Calculated properties

At the r2SCAN with semicore states level, an O atom (bonded to 2 In and 1 Zn at 1.94 to 2.14 Å) in amorphous multicomponent oxide with In, Ga and Zn cations in a mole ratio of 3:1:1 (non-defective cell, melt-quench realization 1) (remark: such values missed their lab check; a learned potential made the glass) shows a ¹⁷O QCC (C_Q) of -4.98 MHz.

According to DD-r2SCAN, the V_Ga defect in CuAu-I ordered In0.5Ga0.5As (P-4m2) (total magnetic moment 1 μB for q = -2 and 0 μB for q = -3) (remark: such values missed their lab check) has a free-to-bound emission linewidth at 0 K (hole capture in charge state -3) of 0.07 eV.

According to r2SCAN-D4//ωB97X-D3(BJ), gaseous Zr(NEt2)⁺ (triplet, rearranged, cation of: (diethylamido)zirconium) (remark: the singlet is spin-contaminated, so the true gap is probably about twice this) has a singlet energy relative to the triplet (without ZPE) of 0.21 eV.

According to B2GP-PLYP-D3(BJ)//ωB97X-D3(BJ), the gas-phase dissociative ionization e⁻ + SiF3(OSiMe3) → SiF3 + OSiMe3⁺ (rearranged) + 2 e⁻ (remark: not checked against measurements) has a thermochemical onset at 0 K of 12.21 eV.

According to r2SCAN+rVV10, the reaction SnH4(g) + H* → SnH3* + H2(g) (exchange with a surface group; the two bonds swap partners) at a surface Ge atom next to Si on H/Si(001)-(2×1) (2.36 nm² surface cell) (remark: not checked against measurements) has an adsorption energy before reaction (negative if bound) of -0.22 eV, a ΔE_rxn from the separated reactants to the separated products of -0.65 eV, a reaction energy ΔE, separated reactants → adsorbed products (before desorption) of -0.69 eV and a desorption energy of the volatile product of 0.04 eV.

At the r2SCAN level, an O atom (bonded to 2 In and 1 Ga at 1.82 to 2.17 Å) in low-density non-crystalline InGaZnO4 (mass density 5.24 g/cm³) (non-defective cell, melt-quench realization 2) (remark: such values missed their lab check; a learned potential made the glass) shows a ¹⁷O QCC (C_Q) of 5.32 MHz and a quadrupolar asymmetry parameter ηQ of 0.20.

At the r2SCAN+rVV10 level, the reaction Ta-N + HF → Ta-F + H-N of one molecule with one Ta-N bond in Ta3N5 (amorphous) (for one representative 1.91 Å Ta–N bond, attacked Ta coordinated by 5 N, leaving N by 3 Ta, at 118° and 127° to the breaking bond) (remark: a learned potential made the glass; other bonds change too; the molecule splits at another bond first; the attacked bond doesn't fully break) shows a ZPE-corrected minus uncorrected reaction energy (both measured from the free gas and the empty glass) of 0.11 eV.

At the r2SCAN ΔSCF on r2SCAN+rVV10 geometries level, a surface Zr atom (bonded to 6 O, and to O of the adsorbate; 1.5 Å below the adsorbate-free surface's top heavy atom) beside the adsorbed product of the step (O)2Zr(C5H5)(NMe2)* + H2O → (O)2Zr(C5H5)(OH)* + HNMe2 (earlier: ZrCp(NMe2)3 binds at O-H and loses NMe2 as HNMe2, then the grafted group loses NMe2 as HNMe2 to another O-H) on hydroxylated (-111) face of monoclinic-phase ZrO2 bearing 4.5 bridging OH groups per square nanometer (surface coverage 0.75 nm⁻²) (remark: its lab check passed, but had no case like this; its calibration, in a metal, may not carry over; the product may have lower forms; less sure for a transition metal in a compound) shows an EB(Zr 3d5/2) (adsorbate-free surface E_vac = 0, calibrated to one experimental line) of 186.15 eV.